Computed values

DFT (PBEsol) predicts that Sn8CoFe3 in P422, no. 89 (remark: not the ground state; doubtful: the cell isn't fully relaxed) has a magnetic moment of 0.3 μ_B/atom.
MS1 gives AgNi3Mn2 in P4/mmm, no. 123 a magnetic moment of 1.6 μ_B/atom.